DFT results

Pb4CdSTe4 (space group R3m, rhombohedral) was studied in HSE12s+SOC, where its calculated energy band gap equals 0.32 eV.
Within HSE12s, LaMg2Ag4 (space group I4/mmm, tetragonal) (remark: doubtful) is found to have a D(E) averaged from about 0.2 eV below to about 0.2 eV above EF of 0.493 states/eV per atom.
Within PBEsol, Ge5C3 (space group I-42m, tetragonal) is found to have an E_f of 0.51 eV atom⁻¹.
Within PBEsol, Hg2GeSiAs4 (space group I-4, tetragonal) (remark: without LO-TO splitting) is found to have a highest Γ-point phonon frequency of 361 cm-1.
Within r2SCAN, NaGeSb (space group R3m) is found to have a volume per atom of 27.7 Å^3/atom.
Within PBEsol, Nb2RhNiCu2Al2 (space group P-4m2, tetragonal) (remark: without LO-TO splitting) is found to have a highest Γ-point phonon frequency of 310 cm-1.
Hg2InAlI4 (space group P1) (+1.5% biaxial strain in the (001) plane) was studied in N12-SX, where its calculated energy band gap equals 2.07 eV.
SrTiPt2Sn (space group I-4m2, tetragonal) was studied in PBEsol, where its elastic stiffness c33 equals 183.7 GPa, its elastic stiffness c44 equals 29.62 GPa, its Hill-averaged Poisson ratio equals 0.375, its polycrystalline P-wave velocity equals 3.912 km/s, its polycrystalline transverse sound velocity equals 1.751 km/s and its elastic Debye temperature θD equals 212.8 K.
VNb (space group Fd-3m) (on the lattice of TaNb) was studied in BEEF-vdW (remark: doubtful), where its magnetic moment equals 0.35 μB per atom.
W4Cu (space group I4/mmm, tetragonal) was studied in rev-vdW-DF2, where its D(E) averaged from about 0.2 eV below to about 0.2 eV above EF equals 0.848 states/eV per atom.
VCu (space group Pm-3m, cubic) was studied in PBEsol, where its D(E) averaged from about 0.2 eV below to about 0.2 eV above EF equals 1.071 states/eV per atom and its average vF equals 2.123 10⁵ m/s.
Within PBEsol, Ca2PdAuP2 (space group P-6m2) is found to have an E_f of -1.00 eV atom⁻¹.
Within vdW-DF-cx, CuHf2Sb3 (space group P-4m2, tetragonal) is found to have an E_f of -0.34 eV atom⁻¹.
Cd2Mn2SeTe3 (space group P3m1, trigonal) was studied in PET-OMat-S (machine-learned potential) (remark: not the ground state), where its incompressibility equals 38 GPa.
Within PBEsol, Ba3SrNb2O9 (space group P-3m1, trigonal) (-4.5% (10-10) biaxial strain, out-of-plane dimension fixed) is found to have a strain-induced change in total energy of 49.94 meV atom⁻¹ and a mean in-plane stress σ∥ (positive = tensile) of -13.24 GPa.
Within PBEsol, HfZrB4 (space group P6/mmm, hexagonal) is found to have a volume per atom of 9.9 Å^3/atom.
GaAlN2 (space group R-3m, rhombohedral) (at 16 GPa) was studied in r2SCAN-L, where its volume per atom equals 8.4 Å^3/atom.
Within PET-MAD-S 1.6 (machine-learned potential), LaYO3 (space group P-3m1) is found to have a volume per atom of 14.9 Å^3/atom.
Be2Hg2STe3 (space group Pmm2, orthorhombic) (-3% (001) biaxial strain, out-of-plane dimension fixed) was studied in r2SCAN0, where its calculated energy band gap equals 1.97 eV.
Within PBEsol, Sc3In2Al2N7 (space group R-3m, rhombohedral) is found to have an elastic Debye temperature θD of 739.8 K.
Mn2F3I (space group Cm, monoclinic) was studied in rVV10 (remark: not the ground state), where its highest spin moment of any atom equals 4.135 μ_B.
Within PBEsol, Ca2LaNbO6 (space group R3, rhombohedral) is found to have a hole conductivity effective mass (directional harmonic mean) of 2.887 m_e, a Voigt–Reuss–Hill shear modulus of 49.03 GPa, an E_Hill of 129.7 GPa, an elastic stiffness c11 of 219.5 GPa and an elastic stiffness c12 of 111.2 GPa.
In2ZnHfN4 (space group Pm, monoclinic) was studied in HSE06, where its calculated direct gap Eg,dir equals 1.640 eV and its hole conductivity effective mass (directional harmonic mean) equals 0.497 m_e.
Within PET-MAD-S 1.6 (machine-learned potential), BaMgAg2Ga (space group Imm2) (remark: doubtful: it relaxed to a cell whose proportions differ from the given one's by over 8%) is found to have a volume per atom of 24.7 Å^3/atom.
TiHfCAs (space group P-6m2, hexagonal) was studied in PBEsol+DMFT, where its largest screened d-shell local moment in the paramagnetic phase equals 0.113 μ_B, its maximum equal-time d-shell moment equals 1.548 μ_B and its m*/m_band equals 1.069.
Within DD-r2SCANH, Na3InI2Cl4 (space group P-1, triclinic) ((001) in-plane biaxial strain of +3%) is found to have a calculated direct gap Eg,dir of 4.713 eV.
Within r2SCAN0, MgCdTe2 (space group Cm, monoclinic) is found to have a calculated energy band gap of 3.34 eV.
Within PET-MAD-S 1.6 (machine-learned potential), Cd6TeSe5 (space group P31m, trigonal) is found to have a Voigt–Reuss–Hill shear modulus of 13.90 GPa, an E_Hill of 37.83 GPa, a maximum zone-centre vibrational frequency of the computational cell of 184.5 cm-1, an energy relative to the composition-weighted average of CdSe and CdTe in their P63mc forms of 5.857 meV atom⁻¹, a Hill-averaged Poisson ratio of 0.361 and a polycrystalline P-wave velocity of 3.395 km/s.
Within PBEsol, MgY2Ni2 (space group Immm, orthorhombic) (at 1.5 GPa) (remark: without LO-TO splitting) is found to have a highest Γ-point phonon frequency of 285 cm-1.
Within HSE03, La4In2O (space group I4/mmm, tetragonal) is found to have a D(E) averaged from about 0.2 eV below to about 0.2 eV above EF of 0.519 states/eV per atom.
Within HSE12s, Cs2AgF5 (space group P4/mmm, tetragonal) (remark: doubtful) is found to have a hole conductivity effective mass (directional harmonic mean) of 1.366 m_e.
Hf2TiSe3Te3 (space group P3m1) (at 2 GPa) was studied in r2SCAN+D3(BJ), where its lowest Γ-point phonon frequency excluding acoustic modes (imaginary reported as negative) equals 23.63 cm-1.